| formula | symmetry | system | theory | result |
|---|---|---|---|---|
| Mg2ScSn | P4/mmm | - | SOGGA | bulk modulus 62 GPa |
| trigonal ordered Hg$_{0.25}$Zn$_{0.75}$S$_{0.25}$Te$_{0.75}$ | P3m1, #156 | +2.4% biaxial strain in (10-10), no Poisson relaxation | GGA-PBEsol | lowest optical phonon frequency at Γ (imaginary shown as negative) 24.97 cm-1 |
| monoclinic CoCa$_3$C$_4$ | C2/m, #12 | - | DFT-LDA | atomic volume 14 Å3/atom |
| monoclinic ZnAuLa$_2$ | Pm, #6 | - | r2SCAN meta-GGA | calculated density 8.139 g/cm³; mean nearest-neighbour distance 3.060 angstrom; length of lattice vector a 4.022 angstrom; cell parameter along the b axis 4.732 angstrom; lattice constant c 6.102 angstrom; cell angle beta (conventional cell) 108.4 degrees |
| triclinic AlGaCdSSe$_3$ | P1, #1 | biaxially strained by +1% in the (001) plane | HSE06 hybrid DFT | atomic volume 26 Å3/atom |
| V4InSiC2 | P-6m2 | on the lattice of V4InGaC2 | r2SCAN meta-GGA | basal-plane ρ$_e$-ph at 300 K 26.70 μΩ cm; 300 K lattice-scattering resistivity along c 143.3 μΩ cm; λ 0.384; electron mean free path λ (300 K) 4.198 nm |
| tetragonal InPt$_6$Ge | P4/mmm, #123 | - | SevenNet-0 (machine-learned potential) | bulk modulus 220 GPa |
| Y2Hf2O7 | C2/m | - | HSE06 hybrid DFT | computed band-gap energy 5.9 eV |
| cubic Ir$_4$YCa | F-43m, #216 | - | PET-OMAD-S (machine-learned potential) | atomic volume 17 Å3/atom |
| orthorhombic ordered Ga$_{0.5}$Al$_{1.5}$NBi | Cmm2, #35 | - | DFT-LDA | formation energy -0.4 eV/atom |
| tetragonal Ti$_3$NbC$_2$N$_2$ | I4/mmm, #139 | with the lattice vectors of HfTi$_3$C$_2$N$_2$ | HISS | near-Fermi-level density of states (DOS, window half-width ≈ 0.2 eV) 0.256 states/eV per atom |
| hexagonal ordered AgGa$_{0.5}$Al$_{0.5}$O$_2$ | P-6m2, #187 | - | HSE06 hybrid DFT | computed band-gap energy 2.3 eV |